Simulation summary

Within RPA@r2SCAN, ScGaAlInN4 in Pm, no. 6 is found to have a ΔE_mix vs. Pm ScGaAl2N4 and Pm ScGaIn2N4 of 49.04 meV atom⁻¹.